Task: estimate the r²SCAN result for a Ga atom (bonded to 5 O; to 4 O without the defect; 3.57 Å from the defect) at interstitial H (charge -1; as a hydroxyl; nearest metals Zn at 2.4 Å, Ga at 2.4 Å, Ga at 2.8 Å, Ga at 3.4 Å and Ga at 3.6 Å) in amorphous InGaZnO4 (cooled at 270 K/ps) (remark: such values missed their lab check; a learned potential made the glass; metals trap two of the electrons, and in HSE06 such forms are almost never as stable as charge +1; includes a lasting rearrangement of the glass).
Answer: gallium-71 quadrupolar coupling C_Q -25.1 MHz and asymmetry parameter of the nuclear quadrupole interaction 0.16

Task: estimate the HSE result for defect complex of Si_Ga and H near the interface of amorphous HfO<sub>2</sub> on amorphous InGaZnO<sub>4</sub> (at a depth of 2.8 Å in amorphous InGaZnO<sub>4</sub> from interface 1) (remark: one site in one model; includes a wider rearrangement of the stack; not checked against measurements).
Answer: passivation reaction energy referenced to H<sub>2</sub> molecules, with the Fermi level at mid-gap of amorphous InGaZnO<sub>4</sub> (negative = exothermic) -2.01 eV

Q: What does transition-state theory on optB88-vdW//r²SCAN+rVV10 give for the reaction BuNH2 → C4H10N* + H* (by C-H scission; BuNH2 = butylamine) on clean W(110) surface (at a gas pressure of 10 Pa, in a 1.13 nm² simulation cell) (remark: r2SCAN+rVV10 missed its lab check on sticking probabilities; assumes that the H is carried off)?
A: The log₁₀ of the net reaction rate per surface site (s⁻¹) at 150 °C, side reactions ignored is 4.5, the log₁₀ of the net reaction rate per surface site (s⁻¹) at 250 °C, side reactions ignored is 4.4, the log₁₀ of the net reaction rate per surface site (s⁻¹) at 350 °C, side reactions ignored is 4.4 and the log₁₀ of the net reaction rate per surface site (s⁻¹) at 450 °C, side reactions ignored is 4.3.

Q: What does r²SCAN ΔSCF on r²SCAN+rVV10 geometries give for a surface Al atom (bonded to 6 Ni and 4 Al, and to N of the adsorbate; 0.1 Å above the adsorbate-free surface's top heavy atom) beside intact adsorbed NO on bare NiAl (110) substrate (adsorption density 1.08 nm⁻²) (remark: its lab check passed, but had no case like this)?
A: The Al 2p3/2 CLS relative to the substrate component is 0.51 eV, the initial-state contribution to the substrate-referenced aluminum 2p3/2 binding-energy shift is 0.62 eV and the final-state (screening) contribution to the Al 2p3/2 binding energy shift from the substrate line is -0.11 eV.

Q: What does r²SCAN+rVV10 give for the reaction [C5H9O2]* + HfCp(NMe2)3 → NMe2* + [C5H9O2]Hf(C5H5)(NMe2)2 (HfCp(NMe2)3 = (cyclopentadienyl)tris(dimethylamido)hafnium) at a full inhibitor layer of pivalic acid (bound by tBuCOOH + OH* → C5H9O2* + H2O; 2.8 per nm²), less one molecule per cell, on OH-terminated amorphous SiO<sub>2</sub> (4.1 OH nm⁻²) (simulation cell cross-section 1.45 nm²) (remark: not checked against measurements; from a constrained structure, not a true saddle; one patch of a glass that a learned potential made; the slab has a lower form)?
A: The E<sub>TS</sub> − E(separated reactants) is 0.72 eV and the activation barrier relative to the adsorbed state is 1.73 eV.

Q: What does HISS give for a vacancy on the O sublattice (VO) in orthorhombic HfO<sub>2</sub> [Pca2<sub>1</sub>, #29] (4-fold Hf-coordinated O site, mean distance 2.18 Å, total magnetic moment 0 μB for q = +2 and 1 μB for q = +1, metastable configuration for q = +1) (remark: such values missed their lab check)?
A: The vertical photoluminescence energy for electron capture at charge +2 is 0.97 eV, the vertical electron photoionization energy of the defect in charge state +1 is 4.06 eV, the vertical transition energy for radiative hole capture, initial charge state +1 is 2.90 eV and the vertical valence-band-to-defect transition energy, initial charge +2 is 6.00 eV.

Task: estimate the r²SCAN-D4//ωB97X-D3(BJ) result for gaseous ZrCl2I (name: dichloroiodozirconium).
Answer: VIE 7.77 eV

Task: estimate the HSE06 (relaxed in HSE06) result for V_O defect in amorphous Ga-Zn oxide, Ga/Zn = 2/1 (168-atom model no. 8) (remark: a learned potential made the glass; not checked against measurements; the highest saddle's energy is only estimated; corrected for the glass's own relaxation).
Answer: minimax barrier for long-range diffusion starting at the lowest-energy site, charge state +2 1.51 eV

Q: What does HSE06 on r²SCAN+rVV10 geometries give for wurtzite Al<sub>0.83</sub>Sc<sub>0.17</sub>N doped with 4.17% La on the cation sites (unstressed, one Al<sub>38</sub>Sc<sub>8</sub>La<sub>2</sub>N<sub>48</sub> SQS, uniform polarity inversion across the flat-layer hexagonal state) (remark: not checked against measurements)?
A: The ΔE<sub>sw</sub> (switching barrier) is 200.7 meV per formula unit.

Task: estimate the CCSD(T)//ωB97X-D3(BJ) result for the gas-phase dissociative electron attachment e⁻ + acac → CH3CCHC(O)CH3 + O⁻ (parent molecule: the neutral radical of the acetylacetonato ligand) (remark: not checked against measurements).
Answer: 0 K thermochemical threshold energy 3.98 eV

Q: What does ωB97M-V/C-PCM//B3LYP-D4 give for the aqueous cleavage of the Ge-Si bond of Ge(OSiH3)3-SiH3 (a cluster model of SiGe under its native oxide) by F⁻ (3 further explicit waters, etchant at 1 mol/L, an alternative to the lowest path found, associative path) (remark: this method missed its lab check; rough, as a constrained structure stands in for a saddle; ωB97M-V's barriers for Ge and SiGe are far above those from measured etch rates)?
A: The activation free energy at 25 °C (largest rise from the reactants or any earlier minimum) is 155.3 kJ/mol.

Q: What does RPBE//rev-vdW-DF2 give for the reaction C2H2* → 2 CH* on Si-terminated NbSi2(10-12) (remark: not checked against measurements)?
A: The ΔE<sub>r</sub> (each adsorbed species calculated separately) is -0.22 eV.

Task: estimate the r²SCAN result for Hf<sub>0.5</sub>Zr<sub>0.5</sub>O<sub>2</sub> (polar orthorhombic Pca2₁) doped with La on 6.25% of the cation sublattice and charge-balanced by vacancies on 1.56% of O sites (film orientation (001), 0% biaxial strain, Hf<sub>15</sub>Zr<sub>15</sub>La<sub>2</sub>O<sub>63</sub> simulation cell, one quasi-random structure) (remark: not checked against measurements).
Answer: lattice parameter a 5.298 Å, unit-cell dimension along the b axis 5.078 Å and c 5.124 Å

Q: What does r²SCAN give for a Zr antisite on the Si site (ZrSi) in tetragonal Zr<sub>2</sub>Si [I4/mcm, #140]?
A: The defect relaxation volume (192-site supercell) is 11.8 Å^3 and the shortest defect–Si distance is 2.73 Å.

Q: What does transition-state theory on optB88-vdW//r²SCAN+rVV10 give for the reaction InCp → C5H4In* + H* (by C-H scission; InCp = (cyclopentadienyl)indium) on clean Mo(110) surface (at a gas pressure of 10 Pa, in a 1.12 nm² simulation cell) (remark: r2SCAN+rVV10 missed its lab check on sticking probabilities; a higher saddle may lie on the way; the adsorbed molecule has a nearly broken bond; with estimated vibrations)?
A: The activation energy for reaction out of the adsorbed state from the Arrhenius equation at 250 °C is 0.31 eV and the log10 of the forward rate constant from the adsorbed state (s⁻¹) at 250 °C is 10.1.

Task: estimate the TASK on r²SCAN geometries result for bulk SiGe (F-43m) in which B substitutes for 6.25% of the Si (N_B = 1.5×10²¹ cm⁻³) (long-range-ordered alloy, regularly spaced neutral dopants, constrained to the pristine r2SCAN cell, no SO coupling) (remark: not checked against measurements).
Answer: distance of E<sub>F</sub> below the VB edge (undoped host, equal number of holes, jellium countercharge) 0.499 eV

Task: estimate the B3LYP-D4/C-PCM with no outer waters result for aqueous [MoCl3(OH)2(H2O)]⁻ (octahedral, triplet).
Answer: length of the O–H bond to the most positive H atom 0.972 Å, zero-point energy 143.9 kJ/mol and number of atoms coordinated to Mo 6

Q: What does HSE give for a single N-for-O substitution in amorphous-phase Ga<sub>2</sub>O<sub>3</sub> (in place of an O atom that had three Ga nearest neighbors at 1.81, 1.89 and 1.90 Å) (remark: a learned potential made the glass; not checked against measurements, and a related check on crystals missed; a single hole may be bound too weakly; one site in one model)?
A: The donor ionization energy (0/1+) is 1.34 eV, the (1-/0) thermodynamic transition level below the conduction band edge is 1.38 eV, the (0/1+) thermodynamic transition level above the valence band edge is 2.32 eV and the acceptor ionization energy (1-/0) is 2.28 eV.

Task: estimate the rev-vdW-DF2 result for adsorbed CH<sub>3</sub>CO on Co/Si-terminated CoSi<sub>2</sub>(110).
Answer: shortest C–Si bond length between adsorbate and surface 1.86 Å, shortest O–Si bond length between adsorbate and surface 1.78 Å, intra-adsorbate C–H bond length 1.10 Å, C-C bond length of the adsorbed species 1.49 Å and intra-adsorbate C–O bond length 1.31 Å

Task: estimate the HISS result for a substitutional Ir impurity at the Si site (IrSi) in 4H-SiC (Si_h site, net magnetic moment 2 μB when the charge is -1 and 3 μB when it is -2) (remark: such barriers missed their lab check, and real ones can be far lower).
Answer: E<sub>b</sub>,n (classical, CC diagram, q = -1 before capture) 0.06 eV and Marcus barrier for electron capture in charge state -1 0.06 eV

Q: What does HSE give for a pair made of a substitutional P impurity at the Si site and a substitutional P impurity at the Si site (PSi–PSi) in beta-Si<sub>3</sub>N<sub>4</sub> (charge +1, spin 1/2, about C1 symmetry, nucleus: Si with 4 N at 1.72 to 1.76 Å, 3.02 Å from the atom with the most spin) (remark: this charge is never the stable one; the isotropic part lacks core polarization)?
A: The ²⁹Si a<sub>iso</sub> is -22.6 MHz and the ²⁹Si anisotropic hyperfine parameter b (with A∥ = a + 2b) is -1.48 MHz.

Task: estimate the PBEsol ΔSCF on r²SCAN+rVV10 geometries result for a Hf atom (in HfI3; bonded to 3 I, and to Si of the surface) of the adsorbed product of the step Si-H* + HfI4 → Si-HfI3* + HI on H-covered Si(100)-p(2×1) with all dimers doubly occupied (one H per dimer Si) (adsorption density 0.85 nm⁻²) (remark: its lab check passed, but had no case like this; its calibration, in a metal, may not carry over; the product may have lower forms; less sure, as electrons probably drifted into a level that the hole pulls down; less sure for a transition metal in a compound).
Answer: Hf 4f7/2 core-electron binding energy (CEBE) from the adsorbate-free substrate's vacuum level on a scale anchored to one measured line 21.05 eV

Task: estimate the ωB97M-V//ωB97X-D3(BJ) result for gaseous Ta(NtBu)(NH2)2⁺ (cation of: diamido(tert-butylimido)tantalum).
Answer: ground-state spin multiplicity (2S + 1) 1

Task: estimate the r²SCAN with HSE06 band edges result for Ta in an interstitial position (Ta<sub>i</sub>) in monoclinic GaAl<sub>7</sub>N<sub>8</sub> [Cm, #8] (chemically ordered alloy) (remark: a lower state may be missing).
Answer: 0–0 transition energy for hole capture starting from charge state +1 2.92 eV, Franck–Condon relaxation energy on hole trapping by the +1 charge state 1.70 eV and emission bandwidth at 300 K for hole capture by a center of charge +1 0.76 eV